the aqueous cleavage of the Ge-Ge bond of GeH2-Ge on an edge of a ten-atom cage cut from germanium and capped with H, as on a (100) face (a cluster model of germanium) by HF, 3 further explicit waters, etchant at 1 mol/L, direct path with no adduct by PBE0-D3(BJ)/SMD//B3LYP-D4 (remark: this method missed its lab check) -> Gibbs energy of the reactant complex relative to the separated reactants (25 °C) 22.0 kJ/mol, Gibbs energy of the transition state relative to the separated reactants (Ge-F forms, Ge-Ge breaks and 4 H transfers, 25 °C) 167.3 kJ/mol, Gibbs energy of the product complex relative to the separated reactants (25 °C) 55.4 kJ/mol